Q: What does r2SCAN meta-GGA give for N on O's site in amorphous InGaZnO4 (cooled at 270 K/ps) (at an O site originally bonded to Zn at 1.87 Å, Zn at 1.98 Å, In at 2.08 Å, In at 2.22 Å) (remark: a learned potential made the glass; not checked against measurements, and a related check on crystals missed; a single hole may be bound too weakly; one site in one model; includes a lasting rearrangement of the glass)?
A: The U_eff is -0.29 eV.

Task: estimate the TASK result for the H interstitial at SiO<sub>2</sub>/4H-SiC interfaces on the two polar faces (2.4 Å into the 4H-SiC from interface 2, the C face, (000-1), of 4H-SiC against SiO2, bonded to 1 C + 1 Si at charge +1, bonded to 1 C at charge -1) (remark: one site in one model; the same calculation in HSE06 missed its lab check).
Answer: defect effective U parameter centered on charge state 0 2.00 eV